{"formula": "Al2Ga3P2Sb3", "sg": "R3m, No. 160", "xc": "LDA", "density of states within about 0.4 eV of the Fermi level [states/eV per atom]": 0.047}
{"formula": "GeSc5Te5", "sg": "C2/m, No. 12", "case": "(100) face, 12.1 Å film", "xc": "PET-MAD-S 1.6 (machine-learned potential)", "surface energy [J/m²]": 0.89}
{"formula": "Se4TeV", "sg": "P-1, No. 2", "case": "2D slab, 2 layers", "xc": "r2SCAN+D3(BJ)", "density of states within about 0.2 eV of the Fermi level [states/eV per atom]": 0.338}
{"formula": "NbGeAs", "sg": "P4/nmm", "case": "neutral Nb-on-Ge antisite, 24-atom cell", "xc": "r2SCAN+D3(BJ)", "density of states within about 0.4 eV of the Fermi level [states/eV per atom]": 0.320}